First-principles data

| Crystal | System | Functional | Smallest bond length d(Ti–O) [Å] | d_max(Ti–O) [Å] | Distance from surface Ti to the bonded O atom of the adsorbate [Å] |
|---|---|---|---|---|---|
| bare anatase TiO2(101) | surface Ti atom (bonded to 5 O, and to O of the adsorbate; 0.7 Å below the adsorbate-free surface's top heavy atom) beside intact adsorbed iPrOH, coverage 0.86 per nm² | r2SCAN+rVV10 | 1.82 | 2.07 | 2.20 |